Simulation summary

4H-SiC (P63mc), B on C's site next to Ge on Si's site, 4H polytype, charge 0, spin 1/2, on the hexagonal site of Si and the quasi-cubic site of C, about C1 symmetry, nucleus: C with 4 Si at 1.89 to 1.90 Å, 3.04 Å from the atom with the most spin
functional: r2SCAN on HSE06 geometries
remark: in a test radical the isotropic part was over 25% off the all-electron value
isotropic ¹³C hyperfine coupling a: 25.1 MHz
axial ¹³C hyperfine coupling b (A∥ = a + 2b): 11.4 MHz